crystal	system	method	remark	result
amorphous 3:1:1 indium-gallium-zinc oxide	O atom (neighbours Ga at 1.86 Å (which has 4 O), In at 2.09 Å (5 O), In at 2.17 Å (6 O), In at 2.60 Å (6 O)), undefected host, quenched structure no. 3, broadening width 1 eV, energies corrected to reproduce the experimental peak in ZnO	r²SCAN with half a core hole	such values missed their lab check; a learned potential made the glass	onset of the O K-edge absorption (where the cross-section reaches 0.25 Mb) 531.84 eV; centroid of the O K-edge absorption (over 528 to 548 eV) 538.74 eV; peak energy of the O K-edge absorption (1st of 4 peaks) 534.5 eV; peak energy of the O K-edge absorption (2nd of 4 peaks) 538.0 eV; peak energy of the O K-edge absorption (3rd of 4 peaks) 540.4 eV; peak energy of the O K-edge absorption (4th of 4 peaks) 543.8 eV
amorphous InGaZnO4 of low density (4.75 g/cm³)	O atom (neighbours Ga at 1.83 Å (which has 4 O), Ga at 1.84 Å (4 O), Zn at 2.03 Å (4 O)), defect-free, quenched sample 2, 1 eV broadening, energy scale calibrated to ZnO's measured peak	r²SCAN with half a core hole	such values missed their lab check; a learned potential made the glass	onset of the O K-edge absorption (where the cross-section reaches 0.25 Mb) 532.85 eV; centroid of the O K-edge absorption (over 528 to 548 eV) 538.93 eV; peak energy of the O K-edge absorption (the only peak) 536.7 eV
amorphous 5:1:6 indium-gallium-zinc oxide	O atom (of those within 4 Å) whose 1s level changes most at an O vacancy (charge 0)	r²SCAN with half a core hole	such values missed their lab check; a learned potential made the glass; some sites may ionize in a larger cell; some sites include a lasting rearrangement of the glass	onset of the O K-edge absorption (where the cross-section reaches 0.25 Mb, with 1 eV broadening, calibrated to ZnO's measured peak, mean over 15 sites) 531.41 eV; onset of the O K-edge absorption (where the cross-section reaches 0.25 Mb, with 1 eV broadening, calibrated to ZnO's measured peak, lowest of 15 sites) 530.58 eV; onset of the O K-edge absorption (where the cross-section reaches 0.25 Mb, with 1 eV broadening, calibrated to ZnO's measured peak, highest of 15 sites) 532.40 eV; scatter (1σ) of the onset of the O K-edge absorption (over 15 sites) 0.58 eV; centroid of the O K-edge absorption (over 528 to 548 eV, with 1 eV broadening, calibrated to ZnO's measured peak, mean over 15 sites) 538.50 eV; centroid of the O K-edge absorption (over 528 to 548 eV, with 1 eV broadening, calibrated to ZnO's measured peak, lowest of 15 sites) 537.80 eV
Ga₂O₃ in the amorphous state	mean spectrum of 8 random O atoms, undefected host, quenched structure no. 2, broadening width 1 eV, energies corrected to reproduce the experimental peak in ZnO	LAK with a full core hole on r²SCAN geometries	such values missed their lab check; a learned potential made the glass	onset of the O K-edge absorption (where the cross-section reaches 0.25 Mb) 532.85 eV; centroid of the O K-edge absorption (over 528 to 548 eV) 538.87 eV; peak energy of the O K-edge absorption (1st of 2 peaks) 534.4 eV; peak energy of the O K-edge absorption (2nd of 2 peaks) 538.6 eV
amorphous 2:2:1 indium-gallium-zinc oxide	O atom (of a hydroxyl; neighbours Ga at 1.86 Å (which has 4 O), Ga at 1.92 Å (6 O); H at 0.996 Å; 1.0 Å from the defect) at interstitial H (charge +1; as a hydroxyl; nearest metals Ga at 2.3 Å, Ga at 2.4 Å, Ga at 2.6 Å, Zn at 2.7 Å and In at 2.7 Å), broadening = 1 eV, energy calibrated to expt. ZnO peak	LAK with a full core hole on r²SCAN geometries	such values missed their lab check; a learned potential made the glass	onset of the O K-edge absorption (where the cross-section reaches 0.25 Mb) 534.32 eV; centroid of the O K-edge absorption (over 528 to 548 eV) 539.93 eV; peak energy of the O K-edge absorption (the only peak) 538.2 eV
amorphous 2:1:2 indium-gallium-zinc oxide	O atom (neighbours Zn at 1.95 Å (which has 5 O), Zn at 2.10 Å (5 O), Zn at 2.11 Å (5 O), In at 2.22 Å (6 O)), undefected host, quenched structure no. 3, broadening width 1 eV, energies corrected to reproduce the experimental peak in ZnO	r²SCAN with a full core hole	such values missed their lab check; a learned potential made the glass	onset of the O K-edge absorption (where the cross-section reaches 0.25 Mb) 531.66 eV; centroid of the O K-edge absorption (over 528 to 548 eV) 538.45 eV; peak energy of the O K-edge absorption (1st of 4 peaks) 533.9 eV; peak energy of the O K-edge absorption (2nd of 4 peaks) 538.0 eV; peak energy of the O K-edge absorption (3rd of 4 peaks) 539.7 eV; peak energy of the O K-edge absorption (4th of 4 peaks) 543.7 eV
amorphous 5:1:3 indium-gallium-zinc oxide	O atom (neighbours In at 2.07 Å (which has 5 O), In at 2.12 Å (6 O), In at 2.23 Å (5 O), In at 2.28 Å (5 O); 2.43 Å from the defect) at an O vacancy (charge +2; the missing O was bonded to 3 In; nearest metals In at 2.1 Å, In at 2.4 Å, In at 2.5 Å, Ga at 3.1 Å and Zn at 3.5 Å), broadening = 1 eV, energy calibrated to expt. ZnO peak	LAK with a full core hole on r²SCAN geometries	such values missed their lab check; a learned potential made the glass	onset of the O K-edge absorption (where the cross-section reaches 0.25 Mb) 531.42 eV; centroid of the O K-edge absorption (over 528 to 548 eV) 538.72 eV; peak energy of the O K-edge absorption (1st of 4 peaks) 532.6 eV; peak energy of the O K-edge absorption (2nd of 4 peaks) 537.5 eV; peak energy of the O K-edge absorption (3rd of 4 peaks) 540.7 eV; peak energy of the O K-edge absorption (4th of 4 peaks) 546.9 eV
amorphous 1:1:4 indium-gallium-zinc oxide	O atom (neighbours Ga at 1.82 Å (which has 4 O), Zn at 1.96 Å (4 O), Zn at 1.98 Å (4 O)), undefected host, quenched structure no. 1, broadening width 1 eV, energies corrected to reproduce the experimental peak in ZnO	LAK with a full core hole on r²SCAN geometries	such values missed their lab check; a learned potential made the glass	onset of the O K-edge absorption (where the cross-section reaches 0.25 Mb) 532.15 eV; centroid of the O K-edge absorption (over 528 to 548 eV) 538.36 eV; peak energy of the O K-edge absorption (1st of 3 peaks) 534.3 eV; peak energy of the O K-edge absorption (2nd of 3 peaks) 537.3 eV; peak energy of the O K-edge absorption (3rd of 3 peaks) 543.4 eV
amorphous 1:3:6 indium-gallium-zinc oxide	O atom (neighbours Ga at 1.87 Å (which has 4 O), Zn at 1.92 Å (3 O), Zn at 1.95 Å (4 O), Zn at 2.14 Å (4 O)), undefected host, quenched structure no. 2, broadening width 1 eV, energies corrected to reproduce the experimental peak in ZnO	r²SCAN with half a core hole	such values missed their lab check; a learned potential made the glass	onset of the O K-edge absorption (where the cross-section reaches 0.25 Mb) 532.78 eV; centroid of the O K-edge absorption (over 528 to 548 eV) 539.41 eV; peak energy of the O K-edge absorption (1st of 3 peaks) 534.9 eV; peak energy of the O K-edge absorption (2nd of 3 peaks) 540.0 eV; peak energy of the O K-edge absorption (3rd of 3 peaks) 545.8 eV
amorphous 2:1:1 indium-gallium-zinc oxide	O atom (neighbours Zn at 2.03 Å (which has 4 O), Zn at 2.03 Å (4 O), In at 2.13 Å (6 O), In at 2.25 Å (6 O)), undefected host, quenched structure no. 4, broadening width 1 eV, energies corrected to reproduce the experimental peak in ZnO	r²SCAN with half a core hole	such values missed their lab check; a learned potential made the glass	onset of the O K-edge absorption (where the cross-section reaches 0.25 Mb) 531.69 eV; centroid of the O K-edge absorption (over 528 to 548 eV) 538.39 eV; peak energy of the O K-edge absorption (1st of 3 peaks) 533.3 eV; peak energy of the O K-edge absorption (2nd of 3 peaks) 537.2 eV; peak energy of the O K-edge absorption (3rd of 3 peaks) 546.7 eV
amorphous In-Ga-Zn oxide (In:Ga:Zn = 3:1:2)	O atom (neighbours In at 2.05 Å (which has 6 O), In at 2.11 Å (5 O), In at 2.20 Å (6 O)), defect-free, quenched sample 3, 1 eV broadening, energy scale calibrated to ZnO's measured peak	r²SCAN with a full core hole	such values missed their lab check; a learned potential made the glass	onset of the O K-edge absorption (where the cross-section reaches 0.25 Mb) 531.46 eV; centroid of the O K-edge absorption (over 528 to 548 eV) 538.28 eV; peak energy of the O K-edge absorption (1st of 3 peaks) 533.4 eV; peak energy of the O K-edge absorption (2nd of 3 peaks) 535.9 eV; peak energy of the O K-edge absorption (3rd of 3 peaks) 537.7 eV
amorphous 4:2:3 indium-gallium-zinc oxide	O atom (neighbours Ga at 1.82 Å (which has 4 O), Zn at 2.01 Å (5 O), In at 2.03 Å (5 O)), undefected host, quenched structure no. 4, broadening width 1 eV, energies corrected to reproduce the experimental peak in ZnO	r²SCAN with half a core hole	such values missed their lab check; a learned potential made the glass	onset of the O K-edge absorption (where the cross-section reaches 0.25 Mb) 531.57 eV; centroid of the O K-edge absorption (over 528 to 548 eV) 538.93 eV; peak energy of the O K-edge absorption (1st of 2 peaks) 535.0 eV; peak energy of the O K-edge absorption (2nd of 2 peaks) 543.3 eV
amorphous 1:2:1 indium-gallium-zinc oxide	O atom (neighbours Ga at 2.00 Å (which has 5 O), Zn at 2.10 Å (5 O), In at 2.11 Å (5 O), In at 2.12 Å (5 O)), undefected host, quenched structure no. 2, broadening width 1 eV, energies corrected to reproduce the experimental peak in ZnO	r²SCAN with half a core hole	such values missed their lab check; a learned potential made the glass	onset of the O K-edge absorption (where the cross-section reaches 0.25 Mb) 531.53 eV; centroid of the O K-edge absorption (over 528 to 548 eV) 539.09 eV; peak energy of the O K-edge absorption (1st of 3 peaks) 533.0 eV; peak energy of the O K-edge absorption (2nd of 3 peaks) 537.2 eV; peak energy of the O K-edge absorption (3rd of 3 peaks) 540.1 eV
amorphous 1:3:2 indium-gallium-zinc oxide	O atom (of a hydroxyl; neighbours Zn at 2.02 Å (which has 4 O), Ga at 2.14 Å (6 O), In at 2.28 Å (5 O); H at 0.972 Å; 0.97 Å from the defect) at interstitial H (charge +1; as a hydroxyl; nearest metals Zn at 2.4 Å, Zn at 2.5 Å, Ga at 2.6 Å, Zn at 2.7 Å and In at 2.7 Å), broadening = 1 eV, energy calibrated to expt. ZnO peak	r²SCAN with a full core hole	such values missed their lab check; a learned potential made the glass	onset of the O K-edge absorption (where the cross-section reaches 0.25 Mb) 533.21 eV; centroid of the O K-edge absorption (over 528 to 548 eV) 539.35 eV; peak energy of the O K-edge absorption (1st of 3 peaks) 536.9 eV; peak energy of the O K-edge absorption (2nd of 3 peaks) 540.0 eV; peak energy of the O K-edge absorption (3rd of 3 peaks) 543.8 eV
a-InZnO (In:Zn = 1:3)	O atom (neighbours Zn at 1.96 Å (which has 4 O), Zn at 1.98 Å (4 O), In at 2.06 Å (5 O), Zn at 2.34 Å (5 O)), undefected host, quenched structure no. 4, broadening width 1 eV, energies corrected to reproduce the experimental peak in ZnO	LAK with a full core hole on r²SCAN geometries	such values missed their lab check; a learned potential made the glass	onset of the O K-edge absorption (where the cross-section reaches 0.25 Mb) 531.61 eV; centroid of the O K-edge absorption (over 528 to 548 eV) 538.29 eV; peak energy of the O K-edge absorption (1st of 3 peaks) 534.9 eV; peak energy of the O K-edge absorption (2nd of 3 peaks) 538.9 eV; peak energy of the O K-edge absorption (3rd of 3 peaks) 543.5 eV
amorphous 10:1:1 indium-gallium-zinc oxide	O atom (neighbours Ga at 1.88 Å (which has 4 O), In at 2.09 Å (5 O), In at 2.18 Å (5 O), In at 2.58 Å (6 O); 2.48 Å from the defect) at an O vacancy (charge +2; the missing O was bonded to 3 In; nearest metals In at 2.3 Å, In at 2.3 Å, In at 2.5 Å, In at 3.1 Å and In at 3.2 Å), broadening = 1 eV, energy calibrated to expt. ZnO peak	LAK with a full core hole on r²SCAN geometries	such values missed their lab check; a learned potential made the glass	onset of the O K-edge absorption (where the cross-section reaches 0.25 Mb) 531.71 eV; centroid of the O K-edge absorption (over 528 to 548 eV) 538.43 eV; peak energy of the O K-edge absorption (1st of 3 peaks) 534.3 eV; peak energy of the O K-edge absorption (2nd of 3 peaks) 537.6 eV; peak energy of the O K-edge absorption (3rd of 3 peaks) 546.1 eV
a-InGaO (In:Ga = 1:1)	O atom (neighbours Ga at 1.95 Å (which has 5 O), In at 2.08 Å (5 O), In at 2.27 Å (6 O), In at 2.39 Å (6 O)), undefected host, quenched structure no. 2, broadening width 1 eV, energies corrected to reproduce the experimental peak in ZnO	LAK with a full core hole on r²SCAN geometries	such values missed their lab check; a learned potential made the glass	onset of the O K-edge absorption (where the cross-section reaches 0.25 Mb) 531.95 eV; centroid of the O K-edge absorption (over 528 to 548 eV) 538.09 eV; peak energy of the O K-edge absorption (1st of 3 peaks) 534.7 eV; peak energy of the O K-edge absorption (2nd of 3 peaks) 537.9 eV; peak energy of the O K-edge absorption (3rd of 3 peaks) 540.5 eV
amorphous 4:1:1 indium-gallium-zinc oxide	O atom (neighbours Zn at 1.93 Å (which has 4 O), Zn at 1.94 Å (4 O), In at 2.08 Å (5 O), In at 2.37 Å (6 O)), undefected host, quenched structure no. 1, broadening width 1 eV, energies corrected to reproduce the experimental peak in ZnO	LAK with a full core hole on r²SCAN geometries	such values missed their lab check; a learned potential made the glass	onset of the O K-edge absorption (where the cross-section reaches 0.25 Mb) 531.98 eV; centroid of the O K-edge absorption (over 528 to 548 eV) 538.40 eV; peak energy of the O K-edge absorption (1st of 2 peaks) 534.4 eV; peak energy of the O K-edge absorption (2nd of 2 peaks) 537.8 eV
In₂O₃ in the amorphous state	O atom (of a hydroxyl; neighbours In at 2.10 Å (which has 4 O), In at 2.13 Å (5 O); H at 0.983 Å; 0.98 Å from the defect) at interstitial H (charge +1; as a hydroxyl; nearest metals In at 2.7 Å, In at 2.8 Å, In at 3.1 Å, In at 3.2 Å and In at 3.2 Å), broadening = 1 eV, energy calibrated to expt. ZnO peak	r²SCAN with a full core hole	such values missed their lab check; a learned potential made the glass; includes a lasting rearrangement of the glass	onset of the O K-edge absorption (where the cross-section reaches 0.25 Mb) 532.98 eV; centroid of the O K-edge absorption (over 528 to 548 eV) 539.22 eV; peak energy of the O K-edge absorption (1st of 3 peaks) 534.3 eV; peak energy of the O K-edge absorption (2nd of 3 peaks) 537.6 eV; peak energy of the O K-edge absorption (3rd of 3 peaks) 541.5 eV
a-InGaO (In:Ga = 3:1)	O atom (of those within 4 Å) whose 1s level changes most at an O vacancy (charge +2)	LAK with a full core hole on r²SCAN geometries	such values missed their lab check; a learned potential made the glass; some sites include a lasting rearrangement of the glass	onset of the O K-edge absorption (where the cross-section reaches 0.25 Mb, with 1 eV broadening, calibrated to ZnO's measured peak, mean over 16 sites) 531.61 eV; onset of the O K-edge absorption (where the cross-section reaches 0.25 Mb, with 1 eV broadening, calibrated to ZnO's measured peak, lowest of 16 sites) 530.57 eV; onset of the O K-edge absorption (where the cross-section reaches 0.25 Mb, with 1 eV broadening, calibrated to ZnO's measured peak, highest of 16 sites) 532.39 eV; scatter (1σ) of the onset of the O K-edge absorption (over 16 sites) 0.47 eV; onset of the O K-edge absorption (where the cross-section reaches 0.25 Mb, with 1 eV broadening, calibrated to ZnO's measured peak, mean over the 5 sites where it's bonded to 2 In and 1 Ga) 531.71 eV; onset of the O K-edge absorption (where the cross-section reaches 0.25 Mb, with 1 eV broadening, calibrated to ZnO's measured peak, mean over the 4 sites where it's bonded to 3 In and 1 Ga) 531.86 eV
amorphous In-Zn oxide (In:Zn = 1:1)	O atom (neighbours Zn at 1.87 Å (which has 4 O), Zn at 2.00 Å (4 O), In at 2.23 Å (5 O), In at 2.40 Å (6 O)), defect-free, quenched sample 1, 1 eV broadening, energy scale calibrated to ZnO's measured peak	r²SCAN with half a core hole	such values missed their lab check; a learned potential made the glass	onset of the O K-edge absorption (where the cross-section reaches 0.25 Mb) 531.64 eV; centroid of the O K-edge absorption (over 528 to 548 eV) 538.67 eV; peak energy of the O K-edge absorption (1st of 3 peaks) 534.5 eV; peak energy of the O K-edge absorption (2nd of 3 peaks) 536.9 eV; peak energy of the O K-edge absorption (3rd of 3 peaks) 543.5 eV
amorphous 1:1:2 indium-gallium-zinc oxide	O atom (neighbours Zn at 1.89 Å (which has 4 O), Zn at 1.93 Å (4 O), Zn at 2.04 Å (4 O), Zn at 2.40 Å (5 O)), undefected host, quenched structure no. 2, broadening width 1 eV, energies corrected to reproduce the experimental peak in ZnO	r²SCAN with half a core hole	such values missed their lab check; a learned potential made the glass	onset of the O K-edge absorption (where the cross-section reaches 0.25 Mb) 531.90 eV; centroid of the O K-edge absorption (over 528 to 548 eV) 538.64 eV; peak energy of the O K-edge absorption (1st of 2 peaks) 535.4 eV; peak energy of the O K-edge absorption (2nd of 2 peaks) 541.2 eV